Task: estimate the HSE06 result for Cr1 Cs1 O7 P2 (100) in P21/c, no. 14 (top layer O, then O, from the bulk band edges).
Answer: ionization potential (IP) 7.98 eV

Task: estimate the HSE06 result for Ba1 Ca2 Mg1 O8 Si2 (01-11) in P-3, no. 147 (top layer a half layer of BaCa2, then O, from the bulk band edges).
Answer: ionization potential (IP) 5.14 eV

Task: estimate the r2SCAN result for As1 K3 S11 Ta2 (110) in Cc, no. 9 (top layer 2 S, then K, from the bulk band edges).
Answer: ionization potential (IP) 5.85 eV

Q: What does HSE06 give for wurtz-stannite Li2CdSiS4 (010) (top layer Li2S2, then S, from the bulk band edges)?
A: The ionization potential (IP) is 6.64 eV.

Task: estimate the r2SCAN result for the (10-10) surface of Mg3BN3 in P63/mmc (ending in Mg2N over Mg2B2N4, from the bulk band edges).
Answer: ionization potential (IP) 4.05 eV

Q: What does r2SCAN give for Ag3 F7 Pd1 (110) in Cm, no. 8 (top layer F, then Ag, F and F, from the bulk band edges)?
A: The ionization potential (IP) is 6.65 eV.

Task: estimate the r2SCAN+U result for Fe1 O7 P2 Rb1 (001) in P21/c, no. 14 (top layer a half layer of O, then a half layer of O and Rb, from the bulk band edges).
Answer: ionization potential (IP) 7.75 eV

Task: estimate the HSE06 result for ordered Hg0.5Cd0.5S (010) in Pmn21, no. 31 (top layer CdS, then CdS, from the bulk band edges).
Answer: ionization potential (IP) 6.42 eV

Task: estimate the r2SCAN result for Ca2 Ge7 O16 (110) in P-4b2, no. 117 (top layer 4 O, then 2 Ge, from the bulk band edges).
Answer: ionization potential (IP) 8.29 eV

Task: estimate the HSE06 result for Ca1 Fe4 O6 (001) in Cmcm, no. 63 (top layer CaO, then O, from the bulk band edges).
Answer: ionization potential (IP) 3.07 eV

Task: estimate the HSE06 result for Al1 Cs3 P2 (10-1) in P21/c, no. 14 (top layer Cs, then Cs and 2 Cs, from the bulk band edges).
Answer: ionization potential (IP) 2.09 eV

Task: estimate the HSE06 result for Ga1 Mg2 N4 P1 (010) in Pmn21, no. 31 (top layer 2 Mg, then 2 N, from the bulk band edges).
Answer: ionization potential (IP) 5.06 eV

Task: estimate the HSE06 result for O3 Pb2 (100) in P21/c, no. 14 (top layer Pb, then O and O, from the bulk band edges).
Answer: ionization potential (IP) 5.96 eV

Task: estimate the HSE06 result for ordered Mg0.5Zn0.5Se (122) in Pmn21, no. 31 (top layer MgZnSe2, then MgZnSe2, from the bulk band edges).
Answer: ionization potential (IP) 6.47 eV

Task: estimate the HSE06 result for Cs1 Dy1 Se3 Zn1 (130) in Cmcm, no. 63 (top layer Zn, then Cs, from the bulk band edges) (remark: 4f levels left out).
Answer: ionization potential (IP) 5.22 eV

Task: estimate the r2SCAN result for Ca2 O16 Ti7 (0001) in R-3, no. 148 (top layer 3 O, then 3 Ti, from the bulk band edges).
Answer: ionization potential (IP) 7.53 eV

Q: What does r2SCAN give for Cd2 Hg1 O3 (10-14) in R-3m, no. 166 (top layer O, then Cd, from the bulk band edges)?
A: The ionization potential (IP) is 5.38 eV.

Q: What does r2SCAN give for the (100) surface of Ba3CaSb2O9 in C2/c (ending in half a plane of O over half a plane of O and O, from the bulk band edges)?
A: The ionization potential (IP) is 6.22 eV.

Task: estimate the HSE06 result for Ca2 Cu1 O3 (101) in Immm, no. 71 (top layer Ca, then O, from the bulk band edges).
Answer: ionization potential (IP) 2.94 eV

Task: estimate the r2SCAN+rVV10 result for B1 S2 (001) in P21/c, no. 14 (top layer B1 S2, then B1 S2, from the bulk band edges).
Answer: ionization potential (IP) 6.11 eV

Task: estimate the HSE06 result for LiNO3·3H2O (112) in Cmcm, no. 63 (top layer O (out of NO3H), then H, NO2H (out of NO3H) and H, from the bulk band edges).
Answer: ionization potential (IP) 8.13 eV

Q: What does r2SCAN give for defect chalcopyrite HgGa2S4 (100) in I-4, no. 82 (top layer a half layer of S, then a half layer of S and HgGa2, from the bulk band edges)?
A: The ionization potential (IP) is 7.14 eV.

Q: What does r2SCAN give for Bi2 Ge1 O5 (310) in Cmc21, no. 36 (top layer O, then O, from the bulk band edges)?
A: The ionization potential (IP) is 6.77 eV.

Task: estimate the HSE06 result for Ba2 F2 Mn2 O1 Se2 (101) in I4/mmm, no. 139 (top layer a half layer of Se, then Mn, from the bulk band edges).
Answer: ionization potential (IP) 5.45 eV

Task: estimate the HSE06 result for Cu1 Ga1 S1 Se1 (11-1) in Cc, no. 9 (top layer Cu, then S, from the bulk band edges).
Answer: ionization potential (IP) 5.80 eV

Q: What does r2SCAN give for the (11-20) surface of skutterudite Co2Ge3S3 in R-3 (ending in half a plane of S over Ge, from the bulk band edges)?
A: The ionization potential (IP) is 4.75 eV.

Q: What does HSE06 give for FeSi-type OsSi (111) in P213, no. 198 (top layer a half layer of Os, then Si, from the bulk band edges)?
A: The ionization potential (IP) is 5.32 eV.

Q: What does HSE06 give for the (110) surface of zinc-blende BeSe in F-43m (ending in BeSe over BeSe, from the bulk band edges)?
A: The ionization potential (IP) is 6.47 eV.

Task: estimate the r2SCAN result for the (001) surface of FeMo3S4 in P-1 (ending in Fe over S, from the bulk band edges).
Answer: ionization potential (IP) 5.16 eV

Task: estimate the HSE06 result for ordered Mg0.5Hg0.5S (001) in P-4m2, no. 115 (top layer a half layer of Hg, then S, from the bulk band edges).
Answer: ionization potential (IP) 6.54 eV

Task: estimate the r2SCAN result for the (11-1) surface of M-type LuTaO4 in C2/c (ending in O over Lu, from the bulk band edges).
Answer: ionization potential (IP) 5.87 eV

Q: What does r2SCAN+rVV10 give for Hg2 Mg1 Te3 (010) in Cc, no. 9 (top layer MgHgTe2, then MgHgTe2, from the bulk band edges)?
A: The ionization potential (IP) is 5.42 eV.